First-principles data

r2SCAN+SOC gives Cr5Ge3B [P6_3/mcm] an anisotropy constant K of 0.22 MJ/m³, an E_MAE of 0.030 meV per magnetic atom, an anisotropy field of 0.69 T, a magnetic hardness parameter of 0.66 and a theoretical maximum energy product of 128 kJ/m³.
r2SCAN+SOC predicts that V2CSb [P6_3/mmc] has an anisotropy constant K of 0.28 MJ/m³ and an E_MAE of 0.048 meV per magnetic atom.